tetragonal Tb2MnO4(PO4) in No. 119, (100)-oriented surface by r²SCAN+rVV10 (remark: 4f levels left out) → ionization energy 6.42 eV
tetragonal LuScH2O2 in No. 115, (100)-oriented surface by r2SCAN → ionization energy 5.41 eV
2H-molybdenum diselenide, (0001)-oriented surface by r²SCAN+D4 → ionization energy 5.30 eV